| formula | space group | theory | result |
|---|---|---|---|
| Rb4Re6S13 | C2/c, no. 15 | r2SCAN+rVV10 | number of electrons in occupied 4p states per Rb atom 6.0; occupied Rb 4p band centre relative to the VBM -11.08 eV; number of electrons in occupied 5d states per Re atom 5.5; occupied Re 5d band centre relative to the VBM -3.54 eV; number of electrons in occupied 3p states per S atom 4.6; occupied S 3p band centre relative to the VBM -3.41 eV |
| BaPd5In2 | Immm | r2SCAN | number of electrons in occupied 5p states per In atom 1.9; In 5p-band center vs. EF (occupied states) -3.15 eV |
| CrMn2SbN | P4/mmm, no. 123 | r2SCAN | number of electrons in occupied 3d states per Cr atom 4.9; Cr 3d-band center vs. EF (occupied states) -2.52 eV; number of electrons in occupied 3d states per Mn atom 5.5; Mn 3d-band center vs. EF (occupied states) -3.48 eV; number of electrons in occupied 5s states per Sb atom 1.7; Sb 5s-band center vs. EF (occupied states) -10.41 eV |
| Co4GaS8 | F-43m, no. 216 | r2SCAN | number of electrons in occupied 3d states per Co atom 7.6; Co 3d-band center vs. EF (occupied states) -1.68 eV; number of electrons in occupied 4s states per Ga atom 1.0; Ga 4s-band center vs. EF (occupied states) -8.29 eV; number of electrons in occupied 4p states per Ga atom 1.7; number of electrons in occupied 3p states per S atom 4.5 |
| RbSr2RuO5 | Immm | r2SCAN | number of electrons in occupied 4p states per Rb atom 6.0; occupied Rb 4p band centre relative to the VBM -9.76 eV; number of electrons in occupied 4d states per Ru atom 5.6; occupied Ru 4d band centre relative to the VBM -3.95 eV; number of electrons in occupied 2p states per O atom 5.1; occupied O 2p band centre relative to the VBM -2.18 eV |
| Au2PbBi | Amm2, no. 38 | r2SCAN | number of electrons in occupied 5d states per Au atom 9.7; Au 5d-band center vs. EF (occupied states) -4.61 eV; number of electrons in occupied 6s states per Pb atom 1.9; Pb 6s-band center vs. EF (occupied states) -8.23 eV; number of electrons in occupied 6p states per Pb atom 2.3; Pb 6p-band center vs. EF (occupied states) -3.27 eV |
| ZrNiRhSi2 | I-4m2, no. 119 | r2SCAN | number of electrons in occupied 4d states per Zr atom 3.1; Zr 4d-band center vs. EF (occupied states) -2.64 eV; number of electrons in occupied 3d states per Ni atom 8.9; Ni 3d-band center vs. EF (occupied states) -2.55 eV; number of electrons in occupied 4d states per Rh atom 8.4; Rh 4d-band center vs. EF (occupied states) -3.69 eV |
| Pd2Au2Sn | Imma | r2SCAN | number of electrons in occupied 5p states per Sn atom 2.6; Sn 5p-band center vs. EF (occupied states) -4.08 eV |
| Cu3Sn | Cmcm, no. 63 | r2SCAN | number of electrons in occupied 3d states per Cu atom 9.8; Cu 3d-band center vs. EF (occupied states) -3.35 eV; number of electrons in occupied 5s states per Sn atom 1.5; Sn 5s-band center vs. EF (occupied states) -8.09 eV; number of electrons in occupied 5p states per Sn atom 3.4; Sn 5p-band center vs. EF (occupied states) -4.00 eV |
| LaPt2ZnGa | I-4m2 | r2SCAN | number of electrons in occupied 3d states per Zn atom 10; Zn 3d-band center vs. EF (occupied states) -7.44 eV; number of electrons in occupied 4s states per Ga atom 1.3; Ga 4s-band center vs. EF (occupied states) -6.87 eV; number of electrons in occupied 4p states per Ga atom 2.3; Ga 4p-band center vs. EF (occupied states) -3.63 eV |
| BaAl2As2O7 | R32, no. 155 | r2SCAN | number of electrons in occupied 4p states per As atom 1.7; occupied As 4p band centre relative to the VBM -3.47 eV; number of electrons in occupied 2p states per O atom 5.1; occupied O 2p band centre relative to the VBM -2.71 eV |
| RbBaVF6 | P3m1, no. 156 | r2SCAN+U | number of electrons in occupied 4p states per Rb atom 6.0; occupied Rb 4p band centre relative to the VBM -9.64 eV; number of electrons in occupied 5p states per Ba atom 6.0; occupied Ba 5p band centre relative to the VBM -11.93 eV; number of electrons in occupied 3d states per V atom 2.9; occupied V 3d band centre relative to the VBM -2.39 eV |
| CsRb2PdF6 | P21/c | r2SCAN | number of electrons in occupied 2p states per F atom 5.7; occupied F 2p band centre relative to the VBM -3.57 eV |
| Hf4CuAg | P4/mmm, no. 123 | r2SCAN | number of electrons in occupied 5d states per Hf atom 3.1; Hf 5d-band center vs. EF (occupied states) -1.80 eV; number of electrons in occupied 3d states per Cu atom 9.6; Cu 3d-band center vs. EF (occupied states) -3.51 eV; number of electrons in occupied 4d states per Ag atom 9.7; Ag 4d-band center vs. EF (occupied states) -5.49 eV |
| C5H18Cl3N5O3RuS | P21 | r2SCAN+rVV10 | number of electrons in occupied 4d states per Ru atom 6.9; occupied Ru 4d band centre relative to the VBM -1.64 eV; number of electrons in occupied 2p states per C atom 2.6; occupied C 2p band centre relative to the VBM -5.73 eV; number of electrons in occupied 2p states per O atom 4.8; occupied O 2p band centre relative to the VBM -4.56 eV |
| ScMgNiGa | F-43m, no. 216 | r2SCAN | number of electrons in occupied 4p states per Ga atom 3.0; Ga 4p-band center vs. EF (occupied states) -2.62 eV |